First-principles data

r²SCAN+rVV10 run on polar orthorhombic (Pca21) Hf0.5Zr0.5O2 with La on 6.25% of the cation sites, Gd on 6.25% of the cation sites and compensating vacancies on 3.12% of the O sites, stress-free, one quasi-random Hf14Zr14La2Gd2O62 cell finished: average Bader charge of La = 2.15 e, average Bader charge of Hf = 2.72 e, average Bader charge of Zr = 2.68 e, average Bader charge of Gd = 2.20 e, average Bader charge of O = -1.36 e
r²SCAN+rVV10 run on antipolar orthorhombic (Pbca) Hf0.5Zr0.5O2 with La on 6.25% of the cation sites and Ta on 6.25% of the cation sites, clamped to the polar phase's (001) plane at +2% biaxial strain, in its own lowest orientation, one quasi-random Hf14Zr14La2Ta2O64 cell finished: average Bader charge of La = 2.15 e, average Bader charge of Hf = 2.73 e, average Bader charge of Zr = 2.69 e, average Bader charge of Ta = 3.03 e, average Bader charge of O = -1.35 e
r²SCAN+rVV10 run on La-doped Pbcn HfO₂ with 6.25% of the cation sites substituted, charge-compensating vacancies on 1.56% of the O sites and additional uncompensated vacancies on 3.12% of the O sites, relaxed lattice parameters and positions (zero stress), one Hf₃₀La₂O₆₁ SQS, no configurational averaging (remark: an electronic state is unsure) finished: average Bader charge of La = 2.06 e, average Bader charge of Hf = 2.65 e, average Bader charge of O = -1.37 e
r²SCAN+rVV10 run on lanthanum-doped ZrO₂ in the polar Pca2_1 phase, La on 6.25% of cation sites with compensating V_O on 1.56% of O sites, in-plane lattice fixed to the polar phase's (111) plane at +1% biaxial strain, most stable orientation of this phase, one Zr₃₀La₂O₆₃ special quasirandom structure finished: average Bader charge of La = 2.14 e, average Bader charge of Zr = 2.69 e, average Bader charge of O = -1.35 e
r²SCAN+rVV10 run on lanthanum-doped HfO₂ in the polar Pca2_1 phase, La on 6.25% of cation sites with compensating V_O on 1.56% of O sites, (001) film, 0% biaxial strain, one Hf₃₀La₂O₆₃ SQS finished: average Bader charge of La = 2.14 e, average Bader charge of Hf = 2.72 e, average Bader charge of O = -1.37 e
r²SCAN+rVV10 run on tetragonal (P42/nmc) Hf0.5Zr0.5O2 with La on 3.12% of the cation sites and P on 3.12% of the cation sites, stress-free, one quasi-random Hf15Zr15LaPO64 cell finished: average Bader charge of La = 2.15 e, average Bader charge of Hf = 2.74 e, average Bader charge of Zr = 2.70 e, average Bader charge of P = 3.87 e, average Bader charge of O = -1.37 e
r²SCAN+rVV10 run on tetragonal (P42/nmc) phase of Hf₀.₅Zr₀.₅O₂ with cation-site La on 6.25% of cation sites and anion-site Cl on 3.12% of anion sites, relaxed lattice parameters and positions (zero stress), one Hf₁₅Zr₁₅La₂O₆₂Cl₂ SQS, no configurational averaging (remark: the tetragonal cell is distorted, and is tetragonal only on average) finished: average Bader charge of La = 2.17 e, average Bader charge of Hf = 2.73 e, average Bader charge of Zr = 2.67 e, average Bader charge of Cl = -0.71 e, average Bader charge of O = -1.35 e
r²SCAN+rVV10 run on lanthanum-doped HfO₂ in the polar Pca2_1 phase, La on 12.5% of cation sites with compensating V_O on 3.12% of O sites, (001) film, +2% biaxial strain, one Hf₂₈La₄O₆₂ SQS (remark: the polar phase is strongly distorted) finished: average Bader charge of La = 2.16 e, average Bader charge of Hf = 2.72 e, average Bader charge of O = -1.37 e